First-principles data

DFT (PBE) run on Y4O4TeSe [Cmmm] (remark: doubtful: the cell and its end members may not have kept one structure) finished: formation energy referenced to the I4/mmm phases of Y2O2Te and Y2O2Se = 5.334 meV per atom